Task: estimate the DFT-r2SCAN result for Zr2VZnN (space group P4/mmm).
Answer: plasma frequency 1.30 eV, rms Fermi velocity 2.65 ×10⁵ m/s, resistivity times mean free path 83.8 ×10⁻¹⁶ Ω m², lowest plasma frequency 1.21 eV, highest plasma frequency 1.45 eV and resistivity times mean free path along best axis 62.3 ×10⁻¹⁶ Ω m²

Task: estimate the DFT-r2SCAN result for Y4NiAu3 (space group Pmm2).
Answer: plasma frequency 3.82 eV, rms Fermi velocity 4.50 ×10⁵ m/s, resistivity times mean free path 16.5 ×10⁻¹⁶ Ω m², lowest plasma frequency 2.68 eV, highest plasma frequency 4.38 eV and resistivity times mean free path along best axis 12.8 ×10⁻¹⁶ Ω m²

Q: What does r2SCAN+rVV10 give for cubic Ga1 O1 Sr3 (space group Pm3̄m, #221)?
A: The plasma frequency is 2.13 eV, the rms Fermi velocity is 3.29 ×10⁵ m/s and the resistivity times mean free path is 42.5 ×10⁻¹⁶ Ω m².

Q: What does r2SCAN+rVV10 give for MnVTe4 (space group P2/m)?
A: The plasma frequency is 2.75 eV, the rms Fermi velocity is 4.85 ×10⁵ m/s, the resistivity times mean free path is 34.3 ×10⁻¹⁶ Ω m², the lowest plasma frequency is 2.21 eV, the highest plasma frequency is 3.20 eV and the resistivity times mean free path along best axis is 25.0 ×10⁻¹⁶ Ω m².